DFT results

Hf2RuPdBi2 (I-42d)
functional: PBEsol
volume: 21.6 Å³ per atom

BiSbTe3 (P21/m), sheet, thickness of 2 layers
functional: r²SCAN+D3(BJ)
mean distance to the nearest neighbour: 3.016 Å
height between the outermost atoms: 17.93 Å
mean spacing of the layers: 10.46 Å

(11-20)-oriented MgTi2C surface (R-3m), 4.6-Å-thick slab
functional: r2SCAN
density of states within about 0.2 eV of the Fermi level: 1.053 states/eV per atom

Ba4P2S (I41/amd), N(P), substituted fraction x = 1/8
functional: M08-HX
calculated widest gap near the Fermi level: 2.896 eV
calculated gap between filled and empty levels: 2.896 eV

Ge13Si3 (Cm), P(Si) (site 2 of 3), substituted fraction x = 1/12
functional: PBEsol
calculated gap between filled and empty levels: 0.000 eV

Hf4TiS4Se6 (P3m1), neutral Se(i), supercell size: 45 atoms, reference: pure elements
functional: HSE06+D3(BJ)
remark: doubtful: it includes the strain energy of another functional's geometry
formation energy: 1.47 eV

Cu3SbTe4 (I-42m), Ag(Cu) (site 2 of 2), substituted fraction x = 1/12
functional: r2SCAN
lattice constant a: 6.100 Å
lattice constant c: 12.17 Å
mean distance from the doped site to its 4 nearest neighbours: 2.736 Å
change in volume per atom: 1.407 %

Cu2SiSe3 (Cc)
functional: OFR2
remark: doubtful: it includes the strain energy of another functional's geometry
formation energy: -0.29 eV per atom